According to HSE06 + SOC, Na2CuAs (Cmcm) has a S_undoped(600 K) of -436 μV/K and a S_undoped(900 K) of -349 μV/K.